## bcc Mo(100) roughened by 0.25 monolayer of its own atoms on random lattice sites, ensemble average over 2 supercells, each 159 Å² in surface area
r²SCAN results
remark: not checked against measurements; the bare face reconstructs in this cell
k∥-conserving fraction of electron reflection: 0.48
proportion of electrons scattered into another band on reflection: 0.42